interfacial Ga in the Mo(110)/Ti-TiN(111) coincidence interface (Ti-terminated TiN), 1 solute per 0.98 nm², 14:13 surface unit cell match, twist angle 0.8°, TiN strain 0.2% and -2.7% | PBEsol (remark: not checked against measurements; an idealized interface, with no sites tried inside the TiN) | segregation energy from a substitutional site in bulk Mo (negative if bound) (most stable site): -0.38 eV
P at the Σ5 (001) twist grain boundary in bcc Mo, substituting for Mo 0.4 Å from the boundary plane, one solute atom per 0.99 nm² | r2SCAN (remark: this method missed its lab check) | segregation energy from a substitutional site in bulk Mo (negative if bound): -1.78 eV
interfacial Re at coincident Mo(110)/Ti(0001), one solute per 1.05 nm² of interface, lattice-matched at 15:14 surface cells with a 0.4° twist, mismatch strain of 1.4% and -0.6% taken up by Ti | r2SCAN (remark: not checked against measurements; an idealized interface, with no sites tried inside the Ti; the partner has distorted; a lower, rearranged form isn't counted; may depend strongly on the coverage) | segregation energy from a substitutional site in bulk Mo (negative if bound) (most stable site): -1.52 eV
Zn-segregated Mo(110)/3C-SiC(111) coincidence interface, Si-terminated, 1 solute per 0.84 nm², 6:5 surface unit cell match, twist angle 19.5°, SiC strain 2.3% and 0.2% | RPBE (remark: not checked against measurements; an idealized interface, with no sites tried inside the SiC) | segregation energy from a substitutional site in bulk Mo (negative if bound) (most stable site): -0.06 eV
interfacial Ge at coincident Mo(110)/Ru(0001), Mo site, d = 1.2 Å from interface, 1.05 nm²/solute atom, surface cells 15:16, twist θ = 24.7°, ε(Ru) = 3% and 0.9% | r2SCAN (remark: not checked against measurements; an idealized interface, with no sites tried inside the Ru) | segregation energy from a substitutional site in bulk Mo (negative if bound): -0.35 eV